Simulation summary

wurtzite AlN (space group P63mc), Ga on Al's site next to interstitial H, charge 0, spin 1/2, about Cs symmetry, nucleus: Al with 4 N at 1.88 to 1.90 Å, 3.97 Å from the atom with the most spin, mean of 2 alike | hybrid DFT (HSE06) (remark: this charge is never the stable one; the isotropic part lacks core polarization) | principal ²⁷Al hyperfine value (smallest in size) 21.5 MHz | principal ²⁷Al hyperfine value (middle in size) 21.6 MHz | principal ²⁷Al hyperfine value (largest in size) 29.5 MHz